First-principles data

r2SCAN-D4//ωB97X-D3(BJ) gives the gas-phase dissociation ZnEt2(NHMe2) → ZnEt2 + HNMe2 (remark: not checked against measurements) a bond dissociation energy at 0 K of 0.46 eV.

r2SCAN-D4//ωB97X-D3(BJ) predicts that the gas-phase dissociation WF2(NH2) → WF2 + NH2 (remark: not checked against measurements; a ground state's spin is unsure) has a bond dissociation energy at 0 K of 4.14 eV.

B2GP-PLYP-D3(BJ)//ωB97X-D3(BJ) gives vapor-phase GaH2(NH2) splitting into neutral GaH2 and NH2 fragments (remark: not checked against measurements) a bond dissociation energy at 0 K of 3.99 eV.

PBE0-D3(BJ)//ωB97X-D3(BJ) gives the gas-phase dissociation InBr3(py) → InBr3 + pyridine (py: pyridine) (remark: not checked against measurements) a bond dissociation energy at 0 K of 1.31 eV.

ωB97M-V//ωB97X-D3(BJ) predicts that the gas-phase dissociation EtOH → CH2CH2OH + H (parent molecule: ethanol) (remark: not checked against measurements) has a bond dissociation energy at 0 K of 4.31 eV.

PBE0-D3(BJ)//ωB97X-D3(BJ) predicts that the gas-phase dissociation Sn(vinyl) → Sn + C2H3 (remark: not checked against measurements; an atom's spin-orbit lowering may be too small) has a bond dissociation energy at 0 K of 2.61 eV.

B2GP-PLYP-D3(BJ)//ωB97X-D3(BJ) predicts that the gas-phase dissociation Ta(SiH3)Cl4 → Ta(SiH3)Cl3 + Cl (remark: not checked against measurements) has a bond dissociation energy at 0 K of 3.97 eV.

PBE0-D3(BJ)//ωB97X-D3(BJ) gives vapor-phase SnH3(CF3) splitting into neutral SnH3 and CF3 fragments (remark: not checked against measurements) a bond dissociation energy at 0 K of 2.69 eV.

ωB97M-V//ωB97X-D3(BJ) predicts that the gas-phase dissociation Ni(MeCp)H → NiH + MeCp (remark: not checked against measurements) has a bond dissociation energy at 0 K of 2.65 eV.

r2SCAN-D4//ωB97X-D3(BJ) gives the vapor-phase elimination of atomic Cl from SbHCl to give SbH (remark: not checked against measurements) a bond dissociation energy at 0 K of 3.17 eV.

r2SCAN-D4//ωB97X-D3(BJ) gives the gas-phase dissociation Hf(iPr)Cl3 → Hf(iPr)Cl2 + Cl (remark: not checked against measurements) a bond dissociation energy at 0 K of 5.46 eV.

PBE0-D3(BJ)//ωB97X-D3(BJ) predicts that the vapor-phase elimination of atomic Cl from ScCl3 to give ScCl2 (remark: not checked against measurements) has a bond dissociation energy at 0 K of 5.20 eV.

r2SCAN-D4//ωB97X-D3(BJ) gives the gas-phase dissociation BHI2 → BI2 + H (remark: not checked against measurements) a bond dissociation energy at 0 K of 4.07 eV.

r2SCAN-D4//ωB97X-D3(BJ) predicts that the gas-phase dissociation CrO2H(OiPr) → Cr(O)H(OiPr) + O (remark: not checked against measurements; the double hybrid and the other functionals disagree) has a bond dissociation energy at 0 K of 5.39 eV.

B2GP-PLYP-D3(BJ)//ωB97X-D3(BJ) predicts that the gas-phase dissociation TaCl4(dmae) → TaCl3(dmae) + Cl (dmae: 2-dimethylaminoethoxo) (remark: not checked against measurements) has a bond dissociation energy at 0 K of 4.04 eV.

ωB97M-V//ωB97X-D3(BJ) gives vapor-phase Ru(C2H4)(CO) splitting into neutral Ru(CO) and C2H4 fragments (remark: not checked against measurements; a ground state's spin is unsure) a bond dissociation energy at 0 K of 1.31 eV.

r2SCAN-D4//ωB97X-D3(BJ) predicts that the gas-phase dissociation GaMeBr → GaMe + Br (remark: not checked against measurements) has a bond dissociation energy at 0 K of 2.64 eV.

B2GP-PLYP-D3(BJ)//ωB97X-D3(BJ) gives the vapor-phase elimination of atomic Cl from AuCl(CO) to give Au(CO) (remark: not checked against measurements) a bond dissociation energy at 0 K of 4.63 eV.

CCSD(T)//ωB97X-D3(BJ) predicts that the gas-phase dissociation GaMe2(NHMe) → GaMe(NHMe) + CH3 (remark: not checked against measurements) has a bond dissociation energy at 0 K of 3.31 eV.

PBE0-D3(BJ)//ωB97X-D3(BJ) predicts that the gas-phase dissociation ZnMe(NiPr2) → Zn(NiPr2) + CH3 (remark: not checked against measurements) has a bond dissociation energy at 0 K of 3.18 eV.

B2GP-PLYP-D3(BJ)//ωB97X-D3(BJ) predicts that the gas-phase dissociation CoF3 → CoF2 + F (remark: not checked against measurements) has a bond dissociation energy at 0 K of 2.77 eV.

r2SCAN-D4//ωB97X-D3(BJ) gives the gas-phase dissociation WO2(OEt)2 → WO(OEt)2 + O (remark: not checked against measurements) a bond dissociation energy at 0 K of 7.28 eV.

CCSD(T)//ωB97X-D3(BJ) gives the vapor-phase elimination of atomic Cl from MoF3Cl2 to give MoF3Cl (remark: not checked against measurements; some of this molecule's thresholds have a large triples correction) a bond dissociation energy at 0 K of 2.44 eV.

PBE0-D3(BJ)//ωB97X-D3(BJ) predicts that the gas-phase dissociation CoCl2(py) → CoCl(py) + Cl (py: pyridine) (remark: not checked against measurements) has a bond dissociation energy at 0 K of 3.83 eV.